the surface reaction CH3* → CH2* + H* over η2-CuAl(001) (Al/Cu termination, b < c < a setting) was studied in r²SCAN+rVV10//rev-vdW-DF2 (remark: the same calculation in rev-vdW-DF2 missed its lab check), where its activation energy from the adsorbed reactant equals 1.89 eV.

Within DFT-HSE06, the S–vacancy pair (S_C–V_C) in diamond (carbon) (charge -1, spin 1/2, about D3d symmetry, nucleus: C with 4 C at 1.54 to 1.56 Å, 3.13 Å from the atom with the most spin, mean of 6 alike) is found to have an A_iso(¹³C) of 8.68 MHz, a dipolar ¹³C hyperfine coupling constant T (A∥ = a_iso + 2T) of 2.06 MHz, a net spin within the atom's Voronoi cell of 0.017 electrons, a s-projected spin magnetization within the atom's PAW sphere of 0.001 electrons and an integrated p spin density inside the atomic PAW sphere of 0.007 electrons.

Within DFT-r2SCAN, Mg on the Ga site (Mg_Ga) in zinc-blende gallium phosphide (F-43m, cubic) (in its lowest form at each charge) (remark: not checked against measurements) is found to have a diagonal component of the isotropic elastic dipole tensor, P11 = P22 = P33 (charge state -1, EF at VBM, positive for lattice expansion) of 3.8 eV.

The reaction O-H* + WF6 → O-WF5* + HF (first ligand exchange) on hydroxylated wurtzite ZnO(10-10), with 3.0 terminal OH, 3.0 bridging OH and 3.0 H2O per nm² (1.34 nm² cell) was studied in r²SCAN+rVV10 (remark: not checked against measurements; other bonds change too), where its adsorption energy before reaction (negative if bound) equals -1.87 eV, its energy of the separated products relative to the separated reactants equals -0.63 eV, its reaction energy from separated reactants to adsorbed products, before desorption equals -1.36 eV and its energy of desorption of the gaseous product equals 0.73 eV.

Within rev-vdW-DF2 on r²SCAN+rVV10 geometries, the reaction Si-O + H2 → Si-H + H-O of one molecule with one Si-O bond in glassy SiO_x at x = 1.5 (Si44O66 structural model) (at one 1.63 Å bond picked as typical, with the attacked Si bonded to 3 O and 1 Si, and the leaving O to 2 Si at an angle of 146° to the bond) (remark: not checked against measurements; the glass is a bond-switching model) is found to have an initial-state energy (molecule next to the bond) referenced to the free gas and the bare glass of -0.09 eV.

Si on the Al site paired with an Al vacancy (Si_Al–V_Al) in w-aluminum nitride (charge -1, spin 1/2, about C1 symmetry, nucleus: N with 4 Al at 1.89 to 1.90 Å, 2.9 Å from the atom with the most spin) was studied in r²SCAN on HSE06 geometries, where its e²Qq/h (¹⁴N) equals 0.07 MHz and its net spin within the atom's Voronoi cell equals 0.035 electrons.

Within r²SCAN ΔSCF on r²SCAN+rVV10 geometries, a C atom (bonded to 2 H and 2 C) of intact adsorbed EtCOOH on clean Ge(100)-p(2×2) with buckled dimers (coverage 0.78 per nm²) (remark: less sure, as electrons probably drifted into a level that the hole pulls down) is found to have a binding energy Eb of the carbon 1s level with respect to the vacuum level of the surface without adsorbates (calibrated to one measured line) of 290.92 eV.

Within DFT-PBEsol, cleavage through a sheet of Ca on Co sites in the (0001) plane of Co (P63/mmc) (4.78 Ca per nm² or 1 per 4 primitive cells of the plane, neutral cell, cut between atomic planes 1.98 Å apart) is found to have an unrelaxed separation energy at an opening displacement of 2.2 Å of 3.897 J/m² and an energy per unit area to pull the two halves far apart without relaxation of 4.277 J/m².

Within transition-state theory on rev-vdW-DF2//r²SCAN+rVV10, the ligand transfer F* + AlH(CH3)2 → H* + AlF(CH3)2, which hands H to a top La atom (originally bonded to 9 F) on (0001) facet of LaF3 (1.33 nm² cell) (remark: r2SCAN+rVV10 missed its lab check on barriers; a higher saddle may lie on the way; a lower path may exist; other bonds change too; the barrier may be largely the molecule's release from another site; the products lie above the transition state; the saddle may be that of another motion) is found to have a base-10 logarithm of the forward rate per unoccupied site in s⁻¹, from the gas at 1 Torr, 350 °C of 3.1, a log10 of the first-order rate constant in s⁻¹ for reaction of the adsorbed reactant at 150 °C of 0.5, a log10 of the first-order rate constant in s⁻¹ for reaction of the adsorbed reactant at 250 °C of 2.6 and a log10 of the first-order rate constant in s⁻¹ for reaction of the adsorbed reactant at 350 °C of 4.0.

Within r²SCAN ΔSCF, Si on the Hf site paired with Cu at an interstitial site (Si_Hf–Cu_i) in monoclinic hafnium oxide (charge +1, atom: Si with 5 O at 1.67 to 1.89 Å and 1 Cu at 2.34 Å, part of the defect) (remark: such values missed their lab check; the frozen core may make Si's shifts 10 to 20% too large) is found to have a Si 2p BE shift referenced to the silicon-on-hafnium defect with charge 0 of 0.18 eV, a Si 2p initial-state CLS vs. Si_Hf (q = 0) of 0.51 eV and a final-state contribution to the Si 2p core-level shift relative to Si on the Hf site in charge state 0 of -0.33 eV.

Within ωB97M-V//r²SCAN+rVV10, pyridine adsorbed on GaN(0001), with three Cl for every four top Ga atoms (coverage 0.95 per nm², intact) (remark: not checked against measurements; the slab has an unscreened polarization field) is found to have an adsorbate binding energy Eb (more negative = stronger binding) of -0.46 eV.

Si-doped wurtzite Zn0.67Mg0.33O with Si on 4.17% of cation sites and charge-compensating vacancies on 4.17% of cation sites (stress-free, one quasi-random Zn28Mg16Si2O48 cell) was studied in r²SCAN+rVV10 (remark: not checked against measurements), where its a-axis lattice constant equals 3.233 Å and its c-axis lattice constant equals 5.123 Å.

Within binary-encounter-Bethe (BEB) theory on G0W0 levels//ωB97X-D3(BJ), gaseous Pd(O2CH)2 (name: bis(formato)palladium) (remark: not checked against measurements) is found to have a rate coefficient for ionization by electron impact (Maxwell–Boltzmann distribution, k_BT_e = 2 eV) of 2.4e-16 m³/s, a rate coefficient for ionization by electron impact (Maxwell–Boltzmann distribution, k_BT_e = 3 eV) of 2.3e-15 m³/s, a rate coefficient for ionization by electron impact (Maxwell–Boltzmann distribution, k_BT_e = 5 eV) of 1.6e-14 m³/s and a rate coefficient for ionization by electron impact (Maxwell–Boltzmann distribution, k_BT_e = 10 eV) of 9.3e-14 m³/s.

Within r²SCAN molecular dynamics, a recoiling Al atom in AlSb (F-43m) (bonded to 4 Sb, 144-atom cell at 0 K, kicked about 3° off [100], 53° from pointing at a bonded neighbour, on a line that passes 2.0 Å from the Sb atom 4.7 Å ahead) (remark: not checked against measurements) is found to have a threshold displacement energy for any permanent damage of 13.7 eV and a minimum recoil energy to create a vacancy–interstitial pair of either the recoiling atom or another atom of 13.7 eV.

An In atom (neighbours O at 2.09, 2.10, 2.18, 2.21, 2.26 and 2.51 Å; nearest metal Zn at 2.96 Å; 6.87 Å from the defect) at an O vacancy holding one H (charge 0; as H on metal; the missing O was bonded to 3 In and 1 Ga; nearest metals Ga at 1.8 Å, In at 2.3 Å, In at 2.5 Å, In at 2.8 Å and In at 3.5 Å) in amorphous In-Ga-Zn oxide (In:Ga:Zn = 10:1:1) was studied in LAK on r²SCAN geometries (remark: a learned potential made the glass; it may ionize in a larger cell; this form is never the stable one in HSE06), where its s-projected atomic spin population (PAW sphere) equals 0.005 electrons, its p component of the local spin magnetization in the PAW sphere equals 0.004 electrons and its l = 2 spin population in the atom's PAW augmentation sphere equals 0.001 electrons.

Si–N bond cleavage by aqueous H2F3⁻ in the silicon nitride cluster model Si(OH)F2-NHSiH3 (3 further explicit waters, etchant at 1 mol/L, associative path) was studied in ωB97M-V/C-PCM//B3LYP-D4 (remark: this method missed its lab check; no saddle was found, so a constrained structure stands in for it), where its Gibbs free energy change from the isolated reactants to transition state 3 (silicon–nitrogen bond scission) at 25 °C equals -3.7 kJ mol⁻¹.